SrNiPtGe2 (space group No. 119) by DFT-r2SCAN -> avg. Bader charge (Sr) 1.41 e, avg. Bader charge (Ni) -0.14 e, avg. Bader charge (Pt) -1.05 e, avg. Bader charge (Ge) -0.11 e
C10H12FeN6O2PdS4 (space group No. 2) by r2SCAN+rVV10 -> avg. Bader charge (Fe) 1.66 e, avg. Bader charge (Pd) 0.37 e, avg. Bader charge (C) 0.54 e, avg. Bader charge (O) -1.20 e, avg. Bader charge (N) -1.36 e, avg. Bader charge (H) 0.16 e
BaAl2P2 (space group No. 14) by DFT-r2SCAN -> avg. Bader charge (Ba) 1.40 e, avg. Bader charge (Al) 1.46 e, avg. Bader charge (P) -2.16 e
LaY9Si8 (space group No. 4) by DFT-r2SCAN -> avg. Bader charge (La) 1.29 e, avg. Bader charge (Y) 1.53 e, avg. Bader charge (Si) -1.88 e